Calculated properties

With DFT-PBEsol, we obtain for Br substituting for Te in Pd5Ag2Te (I4mm) (1 in 4) a ΔE_sub of 1.83 eV. With DFT (LDA), we obtain for Pt₄Co₃WMo (Cm) a net magnetic moment μ of 0.26 μB/atom. Calculations on BiCaO₃ (R3̄) with DFT (r2SCAN) yield a ΔHf of -2.00 eV/atom. Calculations on an Ag_Pd center in CsCl-type PdMn (substitution level 1/16) with DFT-PBEsol yield a unit cell dimension a of 3.058 angstrom, an average bond length at the dopant site (8 nearest neighbors) of 2.683 angstrom and a per-atom volume change ΔV/V0 of 0.734 %. With hybrid DFT (HSE06), we obtain for an Ir_Sc center in wolframite-type TaScO₄ (substitution level 1/8) a unit cell dimension a of 4.781 angstrom, a b lattice parameter of 5.684 angstrom, a c lattice constant of 5.105 angstrom, an average bond length at the dopant site (6 nearest neighbors) of 2.062 angstrom and a per-atom volume change ΔV/V0 of -0.518 %. Calculations on a V_Pt⁰ center (site 1 of 4) in Zn₂CuPt₉ (P4/mmm) (48-atom supercell) with DFT (r2SCAN) yield a mean outward NN displacement Δr around the defect of -0.050 angstrom and a maximum change in position of a host atom of 0.063 angstrom. With DFT-PBEsol, we obtain for the (100) Ga₂Zn₂Mn₃ surface (C2/m) (9.0-Å-thick slab) a mean nearest-neighbor separation of 2.519 angstrom, a geometric slab thickness excluding atomic radii of 8.124 angstrom and a min. internuclear distance of 2.502 angstrom. Calculations on the (100) surface of Sr2GaSbP (P21/m) (13.9 Å film) with DFT-PBEsol yield an electronic density of states near the Fermi level (within about 0.2 eV) of 0.343 states/eV per atom. With DFT (r2SCAN), we obtain for SnGe₈C (Cm) a unit cell dimension a of 6.833 angstrom, a b lattice parameter of 3.946 angstrom and a c lattice constant of 16.36 angstrom. With hybrid DFT (HSE06), we obtain for a Bi_Sc center (next to 1 C, 1 N and 4 O) in Sc₄CNO₂ (I4/mmm) (substitution level 1/16) an electronic density of states near the Fermi level (within about 0.4 eV) of 0.140 states/eV per atom. With PBEsol+DMFT, we obtain for Co₃FeB₄ (Cmc2₁) a largest long-lived d-shell local moment in the paramagnetic state of 0.434 μB, a largest unscreened (instantaneous) d-shell local moment of 1.727 μB and a quasiparticle mass renormalisation of 1.421. With DFT-PBEsol, we obtain for an Ag_Au center (next to 12 Au) in Au₇Rh (Fm3̄m) (substitution level 1/28) a ΔE_sub of -0.27 eV. With DFT-PBEsol, we obtain for the (110) V₃SiC surface (Cmcm) (5.8-Å-thick slab) a work function Φ of 3.75 eV. With DFT (r2SCAN), we obtain for the (101) surface of Mg5Au3 (I4/mcm) (11.9 Å film) a work function Φ of 3.83 eV. With MVS, we obtain for a V_Te⁰ center (next to 3 Sb) in a sheet of ScSbSe₂Te (30-atom supercell) (remark: doubtful) a VBM depth below vacuum of 5.10 eV. Calculations on LaCO (C2/m) with DFT-PBEsol yield a unit cell dimension a of 7.021 angstrom, a b lattice parameter of 3.969 angstrom, a c lattice constant of 7.265 angstrom, a ρ of 5.502 g/cc, a mean nearest-neighbor separation of 2.010 angstrom and a β angle of the conventional unit cell of 95.62 °. With HSE03, we obtain for a (100) film of IrB (about 8 Å thick, with Co for the outermost Ir) an electronic density of states near the Fermi level (within about 0.2 eV) of 0.343 states/eV per atom, a spin polarization around the Fermi energy of -9.33 % and a highest spin moment of any atom of 1.538 μB. With hybrid DFT (HSE06), we obtain for ZnHgBe₂Se₄ (Cm) a min. internuclear distance of 2.190 angstrom. With DFT (r2SCAN), we obtain for a Te_Ti⁰ center in TiNa₂TeO₆ (R3̄) (40-atom supercell) a computed largest energy gap near the Fermi level of 1.216 eV and a computed energy gap between occupied and unoccupied states of 1.216 eV. With HSE03, we obtain for FeCo3Ge (Cmcm) a computed VBM–CBM gap of 0.00 eV. With DFT (r2SCAN), we obtain for a Fe_Rh center (site 1 of 2) in Rh₂Mo (Pnma) (substitution level 1/16) a ΔE_sub of 1.25 eV. With r2SCAN+D3(BJ), we obtain for the (010) AlYN₂ surface (Pna2₁) (10.5-Å-thick slab) a VBM depth below vacuum of 4.04 eV. With MS0, we obtain for an As_W center in WBaO₄ (C2/c) (substitution level 1/4) (remark: doubtful: it includes the strain energy of another functional's geometry) a ΔE_sub of 5.32 eV. Calculations on a sheet of Pb2CdO2I2 (C2/m) (1 layer) with rVV10 yield a ΔHf of -1.08 eV/atom. With DFT (r2SCAN), we obtain for a (100) film of AuGeTe₄ (thickness ≈ 10 Å, indices referred to the ordered cell) an electronic density of states near the Fermi level (within about 0.2 eV) of 0.609 states/eV per atom. With EAM (force field), we obtain for the (001) Pd₅CoFe₆ surface (Immm) (11.2-Å-thick slab) a surface energy σ of 1.69 J/m^2. Calculations on a La_Mo center in A15 SnMo₃ (4.17% La-doped) with DFT (r2SCAN) yield an electronic density of states near the Fermi level (within about 0.4 eV) of 0.560 states/eV per atom. With DFT-PBEsol, we obtain for a Sr_K center in vacancy-ordered double perovskite TiK₂Cl₆ (Fm3̄m) (substitution level 1/8) a cell spin magnetic moment of 1 μB and a highest spin moment of any atom of 0.222 μB. Calculations on the (100) CuRuCaSi₂ surface (I4̄m2) (11.9-Å-thick slab) with N12 yield an electronic density of states near the Fermi level (within about 0.2 eV) of 0.516 states/eV per atom. With hybrid DFT (HSE06), we obtain for the (112̄0) Zn₂HgMgTe₄ surface (P3m1) (8.8-Å-thick slab) a conduction band minimum below the vacuum level of 3.43 eV. With DFT (r2SCAN), we obtain for a Hf_Zr center (8-fold site) in Sn₃GaZr₅ (P6₃/mcm) (substitution level 1/20) a unit cell dimension a of 8.691 angstrom, a c lattice constant of 5.887 angstrom, an average bond length at the dopant site (8 nearest neighbors) of 3.028 angstrom and a per-atom volume change ΔV/V0 of -0.173 %. Calculations on the (010) Zn₂Cu₄Y₃ surface (C2/m) (8.5-Å-thick slab) with DFT (r2SCAN) yield an electronic density of states near the Fermi level (within about 0.2 eV) of 0.643 states/eV per atom.